First-principles data

DD-PBE0 on HSE06 geometries predicts that F on O's site next to a vacancy of O in θ-Al2O3 [C2/m] (charge 0, spin 1/2, on the O site with 3 Al at a mean 1.83 Å and the O site with 3 Al at a mean 1.79 Å, about C1 symmetry) has a total aluminum spin population of 0.69 electrons, a total fluorine spin population of 0.04 electrons and a total oxygen spin population of 0.27 electrons.

r²SCAN on HSE06 geometries gives a zinc substitutional on aluminum paired with an yttrium substitutional on aluminum (Zn_Al–Y_Al) in wurtzite aluminum nitride (q = 0, S = 1/2, approximate Cs symmetry) a total aluminum spin population of 0.00 electrons, a total nitrogen spin population of 0.93 electrons, a total yttrium spin population of 0.03 electrons and a total zinc spin population of 0.04 electrons.